Calculated properties

IrRh$_3$P$_4$S$_4$ in R3; SCAN (remark: doubtful: it includes the strain energy of another functional's geometry); ΔH$_f$: -0.88 eV per atom
LiYOS in P4/nmm; GGA-PBEsol; electron effective mass: 0.43 mₑ
Au$_2$Cu in P4/nmm; WC; lowest zone-center optical phonon frequency (negative if imaginary): 52.29 1/cm
ZrAl3-type Pd3In in I4/mmm; DFT-LDA; DOS near E$_F$ (about ±0.2 eV): 0.415 states/eV per atom
Zr2Pt2GaSb in I-42d, at 4 GPa; HSE; change in cell volume: -2.487 %
In$_2$AlGaTe$_4$ in Cm; MS0; theoretical bandgap: 0.54 eV
MgLaPd$_2$Ge$_2$ in P$\bar{3}$m1; r²SCAN; (ρλ)_c: 17.73 10⁻¹⁶ Ω m²
Sn$_2$Ge$_2$STe$_2$Se in Pm; r2SCAN+rVV10; m$_h$* (harmonic average over directions): 0.538 mₑ; Γ-point frequency of the computational cell's topmost phonon branch: 260.2 1/cm; ΔE$_{mix}$ vs. Pm Sn$_2$Ge$_2$SSe$_3$ and Pm Sn$_2$Ge$_2$STe$_3$: 16.98 meV atom⁻¹
CsNaAg$_2$Te$_2$ in P$\bar{3}$m1; GGA-PBEsol; θ$_D$ from the mean sound velocity: 171.4 K
GeSi$_5$ in Imm2, -0.75% uniaxial strain along [010]; r²SCAN; maximum first-shell bond length around germanium: 2.396 Å; average Poisson strain: 0.145 %
Co2ZrGe2 in I4/mmm, +1.6% biaxial strain in the (110) plane, other dimensions held; PET-OMat-S (machine-learned potential); lowest zone-center optical phonon frequency (negative if imaginary): 115.5 1/cm
TaV3WRu in Imm2; GGA-PBEsol; longitudinal sound velocity v$_l$ (polycrystalline): 5.565 km/s; speed of sound (shear waves, polycrystal): 2.817 km/s; θ$_D$ from the mean sound velocity: 388.2 K
Ge$_5$SSe$_3$Te in R3m; MACE-MPA-0 (machine-learned potential); average volume per atom: 24.0 A^3/atom
Ga2B3P5 in Imm2; r²SCAN; theoretical bandgap: 0.41 eV
ZnHg3SSe2Te in Pmm2; r²SCAN; Γ-point frequency of the computational cell's topmost phonon branch: 246.0 1/cm; ΔE$_{mix}$ vs. Pmm2 Hg$_4$SSe$_2$Te and Pmm2 Zn$_4$SSe$_2$Te: 6.936 meV atom⁻¹
Ti$_2$SiC in P4/mmm; WC; DOS near E$_F$ (about ±0.4 eV): 0.262 states/eV per atom; Γ-point frequency of the computational cell's topmost phonon branch: 545.7 1/cm